When Li2CuO2 (space group Immm) is calculated with r2SCAN, with faces that a learned potential relaxed and DFT didn't, the formation energy of a 5 nm particle, from slabs that a learned potential relaxed and DFT didn't is -1.486 eV per atom.